Calculated properties

RuMo2V3 (P4/mmm, #123), (110) slab, t_film = 6.4 Å
functional: MS0
remark: doubtful: it includes the strain energy of another functional's geometry
surface formation energy: 3.11 J/m^2

ZrScTe (P4/nmm, #129), (100) slab, t_film = 12.2 Å
functional: HISS
remark: doubtful: it includes the strain energy of another functional's geometry
surface formation energy: 1.09 J/m^2